First-principles data

crystal; system; method; remark; result
freestanding (001)-oriented rutile SnO2 (P42/mnm) film 10 cation layers thick; HF uptake: 1 per 23 Å² per face; r²SCAN+rVV10; "not checked against measurements; sensitive to the arrangement of H"; "abs(E_vac(top face) − E_vac(bottom face)) 0.06 eV; IP − IP_bare (each from the bulk valence band edge and averaged over both faces) 1.87 eV"
low-density a-InGaZnO4 model with ρ = 5.24 g·cm⁻³; "metal with a share of the trapped electrons at interstitial H (charge -1; with two electrons trapped on metals)"; r²SCAN ΔSCF; "not checked against measurements; a learned potential made the glass; some sites may ionize in a larger cell; some sites aren't minima in HSE06; most sites include a lasting rearrangement of the glass; most sites are probably less stable than at charge +1"; 1-standard-deviation spread of the In 3d XPS chemical shift over the 37 sites at which that atom is indium 0.38 eV